We ran DFT (r2SCAN) on Co dopant at the fcc-Cu Σ19[1-10](331) STGB (solute on the Cu site 2.3 Å away from the interface plane, boundary area of 1.11 nm² per solute atom) (remark: this method missed its lab check) and found that its dopant or impurity segregation energy, bulk Cu substitutional site as zero (negative if trapped) is 0.02 eV.
When chlorine at the coincidence-lattice interface of copper (111) with the nitrogen-terminated (111) face of TiN (most compressed Cu site, solute density 1/0.66 nm⁻², coincidence cell 4:3, twist 30°, ε(TiN) = -2.4%, -2.4%) is calculated with DFT (r2SCAN) (remark: not checked against measurements; an idealized interface, with no sites tried inside the TiN), the dopant or impurity segregation energy, bulk Cu substitutional site as zero (negative if trapped) is -0.32 eV.